Calculations on ordered In0.25Ga0.75P0.25Sb0.5As0.25 [No. 25] (-2% uniaxial strain along [001]) with PBEsol yield a minimum optical phonon frequency ω_min at the Γ point (imaginary modes negative) of 51.30 cm⁻¹.

Calculations on beta-cristobalite SiO2 [I-42d] (-2% uniaxial strain along [110]) with r2SCAN yield a strain energy E_s of 1.342 meV per atom and a stress along the uniaxial loading direction (positive for tension) of -1.008 GPa.

With LDA, we obtain for TiSi2-type RuAl2 (remark: doubtful: the gap is so narrow that the bands may be crossed or inverted) a calculated smallest direct gap of 1.240 eV.

Calculations on ordered Hf0.75Ti0.25GaSb [No. 107] with r²SCAN+SOC yield a mean density of states in a window of roughly ±0.4 eV centred on E_F of 0.661 states/eV per atom and a mixing energy relative to TiGaSb and HfGaSb in the P4/nmm structure of 7.662 meV per atom.

With r2SCAN, we obtain for Li6YLuAs4 [No. 12] a harmonic average of the effective mass of holes over crystal directions of 0.280 mₑ, an ω_max(Γ) of the simulation cell of 468.9 cm⁻¹ and a mixing energy relative to Li3YAs2 and Li3LuAs2 in the P-3m1 structure of 1.159 meV per atom.

With r²SCAN+SOC, we obtain for La2PdCuZn4 [No. 38] a mean density of states in a window of roughly ±0.2 eV centred on E_F of 0.412 states/eV per atom.

With LDA, we obtain for HfSnS3Te [No. 156] a mean density of states in a window of roughly ±0.2 eV centred on E_F of 0.325 states/eV per atom.

With PBEsol, we obtain for B4PAsSb2 [No. 25] a ΔE_f of 0.2 eV atom⁻¹.

Calculations on Mg3ZnTe4 [P-43m] (+1.5% biaxial strain in the (111) plane) with HSE06 yield a calculated bandgap energy of 2.6 eV.

With PBEsol, we obtain for In2B3As2Sb3 [R3m] a ΔE_f of 0.3 eV atom⁻¹.

With MACE-MPA-0 (machine-learned potential), we obtain for ordered Cd0.25Zn0.75S0.25Se0.75 [No. 156] a minimum optical phonon frequency ω_min at the Γ point (imaginary modes negative) of 33.40 cm⁻¹.

With r2SCAN, we obtain for RhIn2 [No. 36] a calculated bandgap energy of 0.0 eV.

Calculations on ScTiPt2 [No. 51] with SevenNet-l3i5 (machine-learned potential) yield a minimum optical phonon frequency ω_min at the Γ point (imaginary modes negative) of 57.18 cm⁻¹.

With RPA@PBEsol, we obtain for Pt2Si [No. 225] (remark: doubtful: it includes the strain energy of another functional's geometry) a ΔE_f of -0.7 eV atom⁻¹. Experimentally, Pt2Si (I4/mmm) has a formation enthalpy of -213 kJ/mol, or -0.737 eV/atom (298 K).

With GAM, we obtain for ZrGa7 [Fm-3m] a volume of 18 Å^3/atom.

With r2SCAN, we obtain for Ba6NaCd2In3 [Immm] a mean density of states in a window of roughly ±0.4 eV centred on E_F of 0.780 states/eV per atom.

With r2SCAN, we obtain for MgBeZn4S6 [No. 156] (on the lattice of MgBeZn4Se6) a mean NN distance of 2.399 Å and an avg. NN distance at the S site (4 neighbors) of 2.442 Å.

Calculations on SbGaSO6 [No. 149] with r2SCAN yield an average ε_∞ of 5.377 and a static refractive index n(0) averaged over directions of 2.319.

Calculations on Ru3Pt [No. 221] with PBEsol yield a mean density of states in a window of roughly ±0.4 eV centred on E_F of 1.023 states/eV per atom, a Hill shear modulus of 209.0 GPa, an E_Hill of 519.0 GPa, an ω_max(Γ) of the simulation cell of 188.7 cm⁻¹, a ν (Hill average) of 0.242 and an aggregate compressional wave velocity V_P of 6.378 km/s.

Calculations on TaWMo4 [No. 164] with PET-OMat-S (machine-learned potential) yield a B_0 of 249 GPa.

Calculations on Ag2MnSiS3Se [No. 8] with LDA (remark: doubtful: the gap is so narrow that the bands may be inverted) yield an electron effective mass of 2.45 mₑ.

Calculations on Nb5Hf [No. 12] (on the lattice of Nb5V) with HSE06 yield a mean density of states in a window of roughly ±0.2 eV centred on E_F of 1.129 states/eV per atom.

Calculations on TaNi2B2 [No. 139] with PBEsol yield a ΔE_f of -0.6 eV atom⁻¹.

Calculations on Fe2PtPd [No. 65] with HSE06 yield a calculated bandgap energy of 0.0 eV.